{"formula": "Zr7As4", "sg": "P-1, No. 2", "case": "neutral missing As atom (v(As)) (site 3 of 4), supercell of 44 atoms, under zirconium-rich conditions", "xc": "r²SCAN", "formation enthalpy [eV]": 1.5}
{"formula": "Hf5In2", "sg": "C2/m, No. 12", "xc": "GGA-PBEsol", "minimum interatomic distance [Å]": 3.029}
{"formula": "InAl5P2As4", "sg": "P1, No. 1", "case": "neutral In antisite on the Al site (In(Al)) (site 4 of 5), vs. pure elements, 24 atoms/cell", "xc": "LDA", "remark": "doubtful: it includes the strain energy of another functional's geometry", "formation enthalpy [eV]": 0.6}
{"formula": "La2Pd3NiGa2", "sg": "P3m1, No. 156", "case": "Hf dopant on a La site (Hf(La)) (14-fold site), substitution level 1/8", "xc": "r2SCAN+rVV10+SOC", "D(E) averaged from about 0.4 eV below to about 0.4 eV above EF [states/eV per atom]": 0.553}
{"formula": "VSn2Se6", "sg": "R-3, No. 148", "xc": "optB88-vdW", "calculated bandgap [eV]": 0.0}
{"formula": "Ti3InN", "sg": "R-3m", "case": "Pb substituting for Ti, 1 in 21", "xc": "SOGGA", "calculated occupied-unoccupied gap [eV]": 0.000}
{"formula": "MoPd2", "sg": "I4/mmm, No. 139", "case": "neutral interstitial O (O(i)), supercell of 27 atoms, under palladium-rich conditions", "xc": "optPBE-vdW", "remark": "doubtful: it includes the strain energy of another functional's geometry", "formation enthalpy [eV]": -0.4}
{"formula": "TaNbNi2Al4", "sg": "Cm", "case": "(010) surface, 9.4 Å film", "xc": "BEEF-vdW", "D(E) averaged from about 0.2 eV below to about 0.2 eV above EF [states/eV per atom]": 0.749}
{"formula": "CsCaP", "sg": "P4/nmm, No. 129", "case": "neutral interstitial P (P(i)), periodic cell with 48 atoms", "xc": "DD-r2SCANH", "remark": "doubtful", "calculated width of the largest electronic gap close to EF [eV]": 1.360}
{"formula": "Ga7BAs4Sb4", "sg": "Amm2, No. 38", "case": "Fe dopant on a Ga site (Fe(Ga)) (site 3 of 5), substitution level 1/14", "xc": "GGA-PBEsol", "substitution energy [eV]": 1.7}
{"formula": "Mn2FePdNi8", "sg": "Amm2, No. 38", "case": "neutral missing Ni atom (v(Ni)) (site 4 of 5), vs. pure elements, 24 atoms/cell", "xc": "GGA-PBEsol", "formation enthalpy [eV]": 2.0}
{"formula": "Sr2PtCd3Al4", "sg": "P-4m2, No. 115", "xc": "r²SCAN", "atomic volume [Å³ per atom]": 23}